Q: What does r²SCAN give for w-boron nitride (ε = +3% along [0001], all other strain components zero)?
A: The low-frequency dielectric constant is 7.1.
Experiment gives unstrained BN (cubic) a static permittivity of 7.1 (polycrystal, 298 K, hot-pressed compact of crystallites, infrared reflectivity oscillator analysis).